First-principles data

In experiments on bulk RuP4 (r, CdP4 type, P21/c), the band gap is 0.38 eV (powder, 300 to 500 K, thermal gap, twice the resistivity activation energy, resistivity vs temperature). GW (G0W0 from r2SCAN) predicts that the (010) surface of alpha-RuP4 [P21/c] (7.0 Å film) (remark: doubtful) has a theoretical E_gap of 0.7 eV. TM gives a sheet of Sn5Ge3O8 [Pmm2] (2 layers) (remark: doubtful) an E_vac − E_VBM of 4.5 eV. PET-OMAD-S+D3(BJ) (machine-learned potential) predicts that a sheet of ZrS2Br2 [P-1] (2 layers) has a cleavage energy Ecl of 0.4 J m-2. HSE06 predicts that Ge replacing Ga (Ge(Ga)) (site 1 of 2) in Ga₃Sc₂YN₆ [C2/m] (sublattice concentration 1/9) has a theoretical largest gap near EF of 2.495 eV and a theoretical E_gap (HOMO-LUMO) of 0.000 eV. PBEsol predicts that a (001) slab of Zn₅Rh₆B [Immm] (18.4-Å-thick slab) has an E_surf of 1.8 J m-2. PBEsol gives Na2H2Cl3F [Pm] a me* of 0.46 m₀. PBEsol+SOC gives Mg replacing Hf (Mg(Hf)) in monoclinic hafnia (sublattice concentration 1/8) a net spin magnetic moment per cell of 1.999 Bohr magnetons, a maximum site-projected spin moment of 0.437 Bohr magnetons and a largest orbital moment magnitude on any atom of 0.001 Bohr magnetons. HSE06 gives a (010) slab of Ga₂TiF₈ [C2/m] (10.3-Å-thick slab) an E_vac − E_VBM of 7.5 eV. HSE06 gives the (11-20) surface of TiMo3Ga2C2 [P3m1] (7.6 Å film) a theoretical E_gap of 0.0 eV. vdW-DF2 gives a sheet of In2Ga2Se3Te [Pm] (1 layer) a heat of formation of -0.4 eV atom⁻¹. r2SCAN predicts that Te replacing Se (Te(Se)) (site 2 of 2) in Ba₄Se₂IBr [P2/m] (sublattice concentration 1/8) has a N(E) within ~0.4 eV of EF of 0.452 states/eV per atom. r2SCAN+D3(BJ) predicts that a (110) slab of Cu₇Ag [P4/mmm] (5.5-Å-thick slab) (remark: doubtful: it includes the strain energy of another functional's geometry) has an E_surf of 2.0 J m-2. GAM predicts that NpSi₃ [P4/mmm] has a N(E) within ~0.4 eV of EF of 1.073 states/eV per atom and a maximum site-projected spin moment of 2.990 Bohr magnetons. vdW-DF2 gives a (100) slab of ordered ZnS₀.₈Se₀.₂ [I4̄m2] (7.7-Å-thick slab) an electron affinity χ of 4.1 eV. r2SCAN gives a (110) slab of Au₄Nb [I4/m] (9.0-Å-thick slab) an E_surf of 1.2 J m-2. r2SCAN predicts that a neutral O self-interstitial (Oᵢ) in ZnCdLa₂As₂O₂ [P4̄m2] (relative to the pure elements, supercell of 32 atoms) has an energy of formation of -2.0 eV.